Computed values

We ran r²SCAN on La on Al's site next to interstitial H in α-Al2O3 (space group R-3c) (charge +1) and found that its Bader charge of Al (one atom 2.8 Å from the defect's centre) is 2.51 e, its Bader charge of O (mean over 2 atoms 2.8 Å from the defect's centre, the lower in value of 2 sorts there) is -1.67 e, its Bader charge of O (one atom 2.8 Å from the defect's centre, the higher in value of 2 sorts there) is -1.57 e, its Bader charge of O (one atom 3.3 Å from the defect's centre) is -1.67 e, its Bader charge of O (one atom 3.5 Å from the defect's centre, the lower in value of 2 sorts there) is -1.67 e and its Bader charge of O (one atom 3.5 Å from the defect's centre, the higher in value of 2 sorts there) is -1.57 e.
When a surface Al atom (bonded to 3 N, and to O of the adsorbate; level with the adsorbate-free surface's top heavy atom; one of 5 alike) beside reacted W(CO)6 (split into C6O5W (on Al and N) and O (on Al)) on clean AlN(10-10) (coverage = 1.08/nm2) is calculated with r²SCAN on r²SCAN+rVV10 geometries (remark: other products may be lower), the Bader charge of Al (ground state) is 2.42 e, the Bader charge of Al (with the core hole, counting its charge) is 2.72 e and the range of the initial-state Al 2p3/2 shifts over the like atoms (highest less lowest) is 0.96 eV.